Calculated properties

Q: What does HSE06 give for MgCd4Se3Te2 (No. 160)?
A: The volume per atom is 31 Å³ per atom.